Simulation summary

r2SCAN meta-GGA predicts that a single Ir impurity atom in H-free SiOC glass with 9% C (charge +1, mean over cells' lowest sites) (remark: this method missed its lab check; the glass is a bond-switching model) has a distance from Ir to its nearest atom of 2.06 Å. r2SCAN meta-GGA gives interstitial Ir in amorphous ZrSiO4 (charge +3, mean over cells' lowest sites) (remark: this method missed its lab check; a learned potential made the glass) a distance from Ir to its nearest atom of 1.93 Å.